[r²SCAN] hexagonal Fe6Si2P (space group #189), (20-21) slab: surface energy = 1.79 J/m2
[r²SCAN] tetragonal CsMg4P3 (space group #123), (001) slab (remark: may be polar): surface energy = 0.70 J/m2
[r2SCAN+rVV10] Li3BiZn2O6 (space group P3112), (2-1-14) surface: surface energy = 0.99 J/m2
[r²SCAN] orthorhombic Ti5Si2Sb2 (space group #64), (100) slab: surface energy = 0.76 J/m2
[PBEsol] Ti18Al5Sn7N9 (space group Cm), (001) surface: surface energy = 0.58 J/m2
[r2SCAN+D4] monoclinic CuScI4 (space group #12), (001) slab: surface energy = 0.10 J/m2
[r²SCAN] orthorhombic IrSiAs (space group #31), (110) slab: surface energy = 1.42 J/m2
[r²SCAN] orthorhombic Ga2SiO4 (space group #33), (011) slab: surface energy = 0.66 J/m2
[r²SCAN] cubic Ge5S6 (space group #216), (210) slab (remark: perhaps lowered by a distortion): surface energy = 0.48 J/m2
[r²SCAN] tetragonal Sc5Zr2Ta3Os10 (space group #139), (107) slab: surface energy = 3.04 J/m2
[r²SCAN] triclinic AgBiCu15Ga8Al7Te32 (space group #1), (1-10) slab: surface energy = 0.33 J/m2
[PBEsol] orthorhombic TiVB3 (space group #63), (101) slab: surface energy = 3.67 J/m2
[r2SCAN+rVV10] triclinic Ir4Si3As2Te3 (space group #1), (100) slab (remark: may be polar): surface energy = 1.40 J/m2
[r²SCAN] orthorhombic Mn2Co3Ni (space group #65), (110) slab: surface energy = 2.34 J/m2
[r²SCAN] orthorhombic Ta5B6 (space group #65), (151) slab: surface energy = 3.19 J/m2
[r²SCAN] cubic ThAl3 (space group #221), (111) slab: surface energy = 1.09 J/m2
[r²SCAN] monoclinic Li12Mg3Hf2Zr7N18 (space group #8), (010) slab: surface energy = 1.67 J/m2
[r²SCAN] cubic AgMg26Se26I (space group #216), (110) slab: surface energy = 0.51 J/m2
[r²SCAN] orthorhombic Ni5Be6 (space group #71), (013) slab, nonmagnetic calculation: surface energy = 2.52 J/m2
[r²SCAN] rhombohedral NdCuO3 (space group #167), (10-14) slab: surface energy = 1.24 J/m2
[r2SCAN+rVV10] monoclinic In3Te2Se2 (space group #12), (31-1) slab: surface energy = 0.36 J/m2
[r²SCAN] orthorhombic Mn4GeP (space group #62), (010) slab: surface energy = 1.54 J/m2
[r²SCAN] orthorhombic Hf3Co2CuInSb2 (space group #44), (132) slab, nonmagnetic calculation (remark: may be polar): surface energy = 1.91 J/m2
[r²SCAN] monoclinic LiAc2AgO4 (space group #4), (10-2) slab: surface energy = 0.86 J/m2